Simulation summary

## CuMg5 [P4/mmm]
r2SCAN results
average Mg Bader charge: 0.46 e
average Cu Bader charge: -2.29 e

## C12H24Ca2CoN6O24 [P-1]
r2SCAN+U+rVV10 results
average Ca Bader charge: 1.66 e
average Co Bader charge: 1.44 e
average C Bader charge: 0.98 e
average O Bader charge: -1.10 e
average N Bader charge: -0.57 e
average H Bader charge: 0.55 e

## MnTlRbCl4 [P21/m]
r2SCAN+U+rVV10 results
average Rb Bader charge: 0.86 e
average Tl Bader charge: 0.78 e
average Mn Bader charge: 1.37 e
average Cl Bader charge: -0.75 e

## CrTaP [P-62m]
r2SCAN results
average Ta Bader charge: 1.18 e
average Cr Bader charge: 0.50 e
average P Bader charge: -1.68 e

## Zr5Ru4Rh [P4/mmm]
r2SCAN results
average Zr Bader charge: 1.55 e
average Ru Bader charge: -1.55 e
average Rh Bader charge: -1.55 e

## ZnCdMg2O4 [I-42m]
r2SCAN results
average Mg Bader charge: 1.73 e
average Cd Bader charge: 1.16 e
average Zn Bader charge: 1.25 e
average O Bader charge: -1.47 e

## ZrSc2B6 [P6/mmm]
r2SCAN results
average Sc Bader charge: 1.59 e
average Zr Bader charge: 1.66 e
average B Bader charge: -0.81 e

## La4Ni3Zn [Pmm2]
r2SCAN results
average La Bader charge: 1.12 e
average Ni Bader charge: -1.18 e
average Zn Bader charge: -0.94 e